Ti4CrFe2Co (R3m) / PBE / crystal density: 6.550 g/cm³ / mean nearest-neighbour distance: 2.553 angstrom / lattice parameter a: 4.203 angstrom / unit cell dimension c: 20.58 angstrom / average nearest-neighbor distance at the 14-coordinate Co site: 2.746 angstrom
Ge4SSe2Te (Pm) / LDA / direction-averaged hole mass mh (harmonic mean): 0.318 mₑ
V3CB2 (Amm2, No. 38) / PET-OMAD-S (machine-learned potential) (remark: without LO-TO splitting) / top zone-centre optical mode: 1119 1/cm
CdSiSe2 (P-6m2, No. 187), -2% uniaxial strain along [0001] / rev-vdW-DF2 / density of electronic states g(E) within roughly 0.2 eV on either side of the Fermi level: 0.253 states/eV per atom / strain energy Es: 2.151 meV atom⁻¹ / σ_uniaxial (tensile > 0): -1.218 GPa
CaSi2 (P4132, No. 213) / PBEsol / lowest zone-center optical phonon frequency (negative if imaginary): 62.15 1/cm
InScN2 (R-3m, No. 166), -0.75% biaxial strain in the (0001) plane / AM05 / lowest zone-center optical phonon frequency (negative if imaginary): 140.0 1/cm
MgV2O4 (Imma) / PBE / net magnetization: 0.57 Bohr magnetons per atom
LiPt7 (Fm-3m) / LAK / density of electronic states g(E) within roughly 0.2 eV on either side of the Fermi level: 1.078 states/eV per atom